Calculated properties

| formula | symmetry | case | functional | remark | result |
|---|---|---|---|---|---|
| gas-phase protolysis Ir(CH2CHCHCH2)Cp + CH3OH → Ir(CH2CHCHCH2)(CH3O) + CpH | - | - | CCSD(T)//ωB97X-D3(BJ) | the same calculation in ωB97M-V missed its lab check on transition metals' reaction enthalpies | ΔHr(T = 298 K) 181.2 kJ/mol |
| amorphous InGaZnO_x (In/Ga/Zn molar ratio 1/4/1) | - | In atom (bonded to 6 O; 3.72 Å from the defect) at an O vacancy holding one H (charge -1; as H on metal; the missing O was bonded to 1 In, 2 Ga and 1 Zn; nearest metals Zn at 2.1 Å, In at 2.2 Å, Ga at 2.2 Å, Ga at 2.8 Å and Zn at 3.1 Å) | r²SCAN | such values missed their lab check, which had only other elements; a learned potential made the glass; it may ionize in a larger cell; metals trap two of the electrons, and in HSE06 such forms are almost never as stable as charge +1 | ¹¹⁵In nuclear quadrupole coupling constant (C_Q) -44 MHz; quadrupolar asymmetry 0.03 |
| GaN | - | Ga–Ca complex (Ga_i–Ca_Ga), most stable configuration of each charge state | HSE | not checked against measurements | lowest eigenvalue of the elastic dipole tensor in charge state 0 (positive for lattice expansion) 26.1 eV; intermediate principal elastic dipole component, charge 0 (sign convention: positive = expansive) 35.4 eV; largest principal value of the elastic dipole tensor in charge state 0 (positive for lattice expansion) 49.3 eV |
| alpha-Al2O3 | - | vacancy–F complex (Vac_O–F_O), M_tot = 0 μ_B at q = +3, M_tot = 1 μ_B at q = +2, metastable state at q = +2 | r2SCAN + one-dimensional multiphonon theory with HSE06 coupling | the pair isn't bound at some charges; from an extrapolated curve; other routes probably dominate; such values missed their lab check badly, and real capture can be far faster | σn (direct multiphonon, 300 K, q = +3) 2.6e-21 cm² |
| the Σ3 (112)[1-10] symmetric tilt grain boundary in bcc W | - | pulled along its normal at 0 K with the lateral lattice held, 20-site bicrystal 2.7 Å across at its narrowest with boundaries 13 Å apart, 450 eV cutoff, strain counted from the clean bicrystal's length, tension positive | r²SCAN | not fully relaxed | tensile stress at 24.75% strain 29.8 GPa; tensile stress at 25.5% strain 31.2 GPa; tensile stress at 27% strain 33.5 GPa |
| amorphous indium-zinc oxide (1:3 In:Zn) | - | O atom (neighbours Zn at 1.96 Å (which has 4 O), Zn at 2.02 Å (3 O), Zn at 2.09 Å (4 O), In at 2.23 Å (6 O); 2.58 Å from the defect) at interstitial H (charge -1; as H on metal; nearest metals Zn at 1.6 Å, Zn at 1.7 Å, Zn at 2.7 Å, In at 2.9 Å and Zn at 3.2 Å) | LAK on r2SCAN geometries | such values missed their lab check; a learned potential made the glass; usually not the lowest form at this charge; includes a lasting rearrangement of the glass | ¹⁷O quadrupole coupling constant (C_Q) 2.40 MHz; quadrupolar asymmetry 0.57 |
| Nb4N3 | I4/mmm | La migration by the vacancy mechanism, on Nb's site, paired with a vacancy of Nb | RPBE on r2SCAN geometries | not checked against measurements | binding energy of the solute–vacancy pair (positive values mean binding) 0.09 eV |
| adsorbate-free InAs(110) | - | reaction Te(C2H5)2(g) → TeC2H5* + C2H5* (dissociative adsorption; TeC2H5 goes to the In atom and C2H5 to the As atom) at two bonded surface atoms (bare In and bare As), 1.57 nm² slab cell | ωB97M-V//r2SCAN+rVV10 | not checked against measurements | E_ads before reaction (negative = bound) -1.38 eV; ΔE_rxn from the separated reactants to the product -1.62 eV |
| monoclinic ZrO2 | - | N–Mg complex (N_O–Mg_Zr), charge +2, spin 1/2, on the O site with 3 Zr at a mean 2.09 Å, about C1 symmetry, nucleus: Zr with 7 O at 2.09 to 2.28 Å, 3.31 Å from the atom with the most spin | HSE | the isotropic part is numerically unsure by about 3 MHz; the isotropic part lacks core polarization | ⁹¹Zr principal hyperfine coupling constant of smallest magnitude -14.1 MHz; zirconium-91 principal hyperfine coupling (intermediate in magnitude) -14.5 MHz; A(⁹¹Zr) principal value (largest in magnitude) -22.7 MHz |
| amorphous indium-gallium oxide (3:1 In:Ga) | - | O atom (bonded to 4 In; 1.98 Å from the defect) at interstitial H (charge +1; as a hydroxyl; nearest metals In at 2.7 Å, In at 2.7 Å, In at 2.8 Å, In at 2.9 Å and In at 3.0 Å) | HSE06 on r2SCAN geometries | such values missed their lab check; a learned potential made the glass; includes a lasting rearrangement of the glass | ¹⁷O quadrupole coupling constant (C_Q) -2.70 MHz |
| AlN(10-10) fully covered with Al–OH and N–H groups (one adsorbate per top-layer Al or N) | - | band of the Al-O stretch of OH bonded to Al and Hf (one mode per cell) at the reacting site after the step O-H* + HfCl4 → O-HfCl3* + HCl, lateral cell size 0.9 nm² | rev-vdW-DF2 | the product may have lower forms | average length of the stretching bonds 1.787 Å |
| Ru(EtCp)(dmpd) adsorbed on Ru(10-15) precovered with 5.9 CO per nm² | - | 1.69 nm² cell, dmpd: 2,4-dimethylpentadienyl | r2SCAN+rVV10//rev-vdW-DF2 | the same calculation in rev-vdW-DF2 missed its lab check on clean surfaces | adsorption energy E_ads (negative = bound) -4.33 eV; change in adsorbate binding energy from the clean surface (positive = weakened, negative = strengthened) 0.37 eV |
| amorphous InGaZnO4 of low density (5.53 g/cm³) | - | Ga atom (neighbours O at 1.82, 1.83 and 1.87 Å; H at 1.64 Å; nearest metal Ga at 3.11 Å; 1.64 Å from the defect) at an O vacancy holding two H (charge 0; as two H on metals; the missing O was bonded to 3 In and 1 Ga; nearest metals Ga at 1.9 Å, In at 2.3 Å, In at 2.4 Å, In at 2.8 Å and Zn at 3.3 Å) | LAK on r2SCAN geometries | such values missed their lab check; a learned potential made the glass; includes a lasting rearrangement of the glass | ⁷¹Ga NMR quadrupolar coupling parameter C_Q -13.3 MHz; quadrupolar asymmetry 0.16 |
| F-terminated Si(110) (one F per surface Si atom) | - | etch step F2(g) → F (on the site's neighbour Si) + F (on the site's own Si), with the surface's Si-Si parted (the first reaction of F2 near the Si-Si back bond of (*Si)(*SiF)2SiF), periodic slab with a lateral area of 1.25 nm² | r2SCAN+rVV10 | so low a frequency is only rough | lower bound on the magnitude of the TS imaginary frequency 129 1/cm |
| clean (0001) surface of β-Si3N4 | - | surface Si atom (bonded to 4 N; 0.5 Å below the adsorbate-free surface's top heavy atom) beside reacted CHF3 (split into CHF (on N) and 2 × F (on Si)), at a coverage of 0.67/nm² | PBEsol ΔSCF on r2SCAN+rVV10 geometries | its lab check passed, but had no case like this; the surface is metastable, as it has a lower form; other products may be lower; less sure, as electrons probably drifted into a level that the hole pulls down | Si 2p3/2 core-level binding energy (CLBE, from the surface's pre-adsorption vacuum level, aligned to one measured peak) 108.02 eV; XPS chemical shift of Si 2p3/2 from the substrate component 1.30 eV |
| asymmetric coincidence boundary in fcc Ir (Σ27, 35.4°, (1 -4 1)∥(-11 -4 5)) with an C interstitial | - | rank 3 among 148 sites, lowest MLIP energy first, solute density 1.06 nm⁻² | r²SCAN | not checked against measurements; the solute changed the boundary's structure | impurity segregation energy from the most stable site in the iridium bulk (negative if the impurity is bound) -2.40 eV |
| gaseous GaHMe | - | name: hydrido(methyl)gallium | binary-encounter-Bethe (BEB) theory on G0W0 levels//ωB97X-D3(BJ) | this method missed its lab check | maximum total ionisation cross section by electron impact 7.35 Å² |
| ScAl3 | Pm-3m, #221 | freestanding (111) thin film (t = 0.94 nm), 4 atomic layers thick, [10-1] transport direction, T = 300 K | PBEsol on rescaled r2SCAN geometries | not checked against measurements | ballistic conductance per unit width at E − EF = +0.2 eV 5.42 G₀/nm |
| amorphous InGaZnO_x (In/Ga/Zn molar ratio 1/3/6) | - | Zn atom (bonded to 4 O; 3.65 Å from the defect) at an O vacancy holding one H (charge +1; as H on metal; the missing O was bonded to 4 Zn; nearest metals Zn at 1.8 Å, Zn at 2.1 Å, Zn at 2.7 Å, Zn at 2.8 Å and Ga at 3.5 Å) | r²SCAN | not checked against measurements; a learned potential made the glass; without the cell's charged background, about 0.2 eV higher per unit of positive charge; with the core hole its sign may differ | initial-state chemical shift of the Zn 1s binding energy from its mean in the defect-free film -0.30 eV; initial-state Zn 1s core-level binding energy shift relative to the same atom in the defect-free structure -0.01 eV |
| amorphous ZnSnO3 | - | reaction Sn-O + NH3 → Sn-NH2 + H-O of one molecule with one Sn-O bond, at one 2.04 Å bond picked as typical, with the attacked Sn bonded to 6 O, and the leaving O to 2 Sn and 1 Zn at angles of 127° and 128° to the bond | r2SCAN+rVV10 | a learned potential made the glass; other bonds change too; rough, as the saddle's unstable mode wasn't resolved; includes a lasting rearrangement of the glass; a higher saddle may lie on the way | change in zero-point energy from the isolated gas molecule and empty glass to the transition state 0.08 eV |
| monoclinic (P21/c) ZrO2 with Ge on 6.25% of the cation sites and Sn on 6.25% of the cation sites | - | stress-free, one quasi-random Zr28Ge2Sn2O64 cell | r²SCAN | not checked against measurements | mean optical dielectric constant 4.78 |
| gas-phase protolysis Mo((CH3)3CN)2Cl2 + N2H4 → Mo((CH3)3CN)2(NH2NH)Cl + HCl | - | - | r2SCAN-D4//ωB97X-D3(BJ) | the same calculation in ωB97M-V missed its lab check on activation energies | singlet TS enthalpy at 298 K with respect to the isolated reactants (step 2 of 2) 20.3 kJ/mol |
| the reaction CHCHC* → CHC* + CH* on Ni-terminated δ-Ni2Si(100) (axes b < a < c) precovered with 15.3 Si per nm² | - | 1.05 nm² cell | rev-vdW-DF2 | this method missed its lab check on clean surfaces' barriers; the surface itself rearranges | intrinsic activation energy of the surface step, from the adsorbed reactant 2.02 eV; reverse activation energy relative to the separately adsorbed products 2.18 eV; ΔETS relative to the clean surface (gas-phase reference for both) -0.01 eV |
| H-terminated Ge(111) (one H per surface Ge atom) | - | etch step (*Ge)SiH3 → *GeH + SiH2(g) (SiH2 leaving), periodic slab with a lateral area of 1.25 nm² | HSE06-D3(BJ)//r2SCAN+rVV10 with a CCSD(T) cluster correction | r2SCAN+rVV10 missed its lab check on desorption | reaction energy for infinitely separated products 2.96 eV |